Task: estimate the r2SCAN+rVV10 result for ordered ZnSn₀.₅Ge₀.₅N₂ [Pc].
Answer: computed smallest direct band-gap energy E_g,dir 1.28 eV

Q: What does r2SCAN+rVV10 give for Te₄O₉ [R3̄]?
A: The computed electronic band gap is 2.81 eV.